Simulation summary

* Al6NP4As (P3m1), at 6 GPa: rSCAN theoretical smallest direct gap 0.710 eV
* C8H8O2Te2 (P-1), -0.5% biaxial strain in the (001) plane: r2SCAN+D3(BJ) volume 11.4 Å³/atom